Computed values

Q: What does HSE06 ΔSCF on r2SCAN+rVV10 geometries give for a surface Hf atom (bonded to 6 O, and to O of the adsorbate; 1.6 Å below the adsorbate-free surface's top heavy atom; one of 2 alike) beside intact adsorbed Si(nPr)(OMe)3 on hydroxylated (1̄11) surface of monoclinic HfO₂ with 2.3 terminal and 2.3 bridging OH groups per nm² (surface coverage 0.76 nm⁻²) (remark: its lab check passed, but had no case like this; its calibration, in a metal, may not carry over; less sure for a transition metal in a compound)?
A: The Hf 4f7/2 core-level binding energy (CLBE, from the surface's pre-adsorption vacuum level, aligned to one measured peak) is 21.41 eV.

Q: What does r2SCAN ΔSCF on r2SCAN+rVV10 geometries give for a Hf atom (in HHfI2O; bonded to O and 2 I, and to 2 O of the surface) of the adsorbed product of the step O-HfI3* + H2O → O-HfI2(OH)* + HI (earlier: HfI4 binds at O-H and loses I as HI) on α-cristobalite SiO2(101) with 4.9 single silanols per nm² (coverage 0.61 per nm²) (remark: its lab check passed, but had no case like this; its calibration, in a metal, may not carry over; the product may have lower forms; less sure for a transition metal in a compound)?
A: The Hf 4f7/2 core-level binding energy (CLBE, from the surface's pre-adsorption vacuum level, aligned to one measured peak) is 22.93 eV.